| crystal | symmetry | case | method | remark | result |
|---|---|---|---|---|---|
| VN | P-6m2, hexagonal | Zn in solid solution, chemical-potential range limited by precipitation of the pure elements or by vacancies forming spontaneously, without other compounds as competing phases | optB86b-vdW on r2SCAN geometries | the same calculation in r2SCAN missed its lab check; a structure wasn't relaxed in its final electronic state; this route is in doubt | activation energy for V-vacancy-mediated diffusion at equilibrium under V-rich conditions, referenced to the most stable site 6.84 eV; equilibrium activation energy for diffusion by the N vacancy mechanism, relative to its most stable site (V-rich limit) 5.25 eV; equilibrium activation energy for diffusion by the V vacancy mechanism, relative to its most stable site (N-rich limit) 4.11 eV; activation energy for N-vacancy-mediated diffusion at equilibrium under N-rich conditions, referenced to the most stable site 13.45 eV |
| V2N | P-31m, trigonal | Au in solid solution, chemical-potential range limited by precipitation of the pure elements or by vacancies forming spontaneously, without other compounds as competing phases | PBEsol on r2SCAN geometries | the same calculation in r2SCAN missed its lab check; this route is in doubt | activation energy for V-vacancy-mediated diffusion at equilibrium under V-rich conditions, referenced to the most stable site 5.24 eV; equilibrium activation energy for diffusion by the V vacancy mechanism, relative to its most stable site (N-rich limit) 3.55 eV |